Simulation summary

GeSn2O3 in P21/m, No. 11
functional: GGA-PBEsol
remark: doubtful: the gap is so narrow that the bands may be crossed or inverted
calculated smallest direct gap: 1.778 eV

SnHf5N8 (tin hafnium nitride) in R-3m, No. 166
functional: MACE-MPA-0 (machine-learned potential)
volume: 13 Å³/atom